| formula | space group | case | functional | theoretical band gap E_g [eV] |
|---|---|---|---|---|
| BaCd | Pm-3m | (110) surface plane, film 11.7 angstroms in thickness | HSE06 hybrid DFT | 0.00 |
| IrCo5Ni | I4mm | (100) surface, 3.8 Å film | HSE06 hybrid DFT | 0.00 |